Computed values

Crystal, Symmetry, Case, Method, Remark, Result
Pd7Al, I4/mmm, +1.6% biaxial strain in the (001) plane, MACE-MPA-0 (machine-learned potential), -, strain energy 2.354 meV per atom; average in-plane stress (σ_xx + σ_yy)/2 (tensile > 0) 1.477 GPa
Hf4WN4, I4/m, "+3.6% biaxial strain in the (100) plane, other dimensions held", MACE-MPA-0 (machine-learned potential), -, strain energy 52.34 meV per atom; average in-plane stress (σ_xx + σ_yy)/2 (tensile > 0) 17.27 GPa
Mg2SnSiN4, I-4, -3% biaxial strain in the (001) plane, r2SCAN meta-GGA, -, strain energy 12.37 meV per atom; average in-plane stress (σ_xx + σ_yy)/2 (tensile > 0) -5.687 GPa
MgRuCo2C, P4/mmm, +3% biaxial strain in the (001) plane, DFT (PBEsol), -, strain energy 26.11 meV per atom; average in-plane stress (σ_xx + σ_yy)/2 (tensile > 0) 11.82 GPa
W2Mo2Ni, P1, -1.5% biaxial strain in the (001) plane, EAM (force field), -, strain energy 8.657 meV per atom; average in-plane stress (σ_xx + σ_yy)/2 (tensile > 0) -6.051 GPa
Y2WMoGe2C, Cm, -3% uniaxial strain along [001], DFT (PBEsol), -, strain energy 7.663 meV per atom; longitudinal stress in uniaxial tension (+) or compression (−) -4.416 GPa
Cu3CS4, I-42m, +1% uniaxial strain along [001], HISS, -, strain energy 0.416 meV per atom; longitudinal stress in uniaxial tension (+) or compression (−) 0.747 GPa
Hf2MoCo6Al3, P4/mmm, +2.4% biaxial strain in the (001) plane, MACE-MPA-0 (machine-learned potential), doubtful: it relaxed to a cell whose proportions differ from the given one's by over 8%, strain energy 5.876 meV per atom; average in-plane stress (σ_xx + σ_yy)/2 (tensile > 0) 2.364 GPa
lutetium sulfide, Pnma, -2% uniaxial strain along [001], PET-OMat-S (machine-learned potential), -, strain energy 1.947 meV per atom; longitudinal stress in uniaxial tension (+) or compression (−) -1.554 GPa
calcium metavanadate, C2/m, -2.4% biaxial strain in the (001) plane, r2SCAN meta-GGA, -, strain energy 5.462 meV per atom; average in-plane stress (σ_xx + σ_yy)/2 (tensile > 0) -2.429 GPa
Cs4ZnCdSb2H2, Pm, "+1% uniaxial strain along [001], other dimensions held", DFT (PBEsol), -, strain energy 0.132 meV per atom; longitudinal stress in uniaxial tension (+) or compression (−) 0.160 GPa
LaYO2Te, I4mm, -1.6% biaxial strain in the (001) plane, SevenNet-0 (machine-learned potential), -, strain energy 5.110 meV per atom; average in-plane stress (σ_xx + σ_yy)/2 (tensile > 0) -2.438 GPa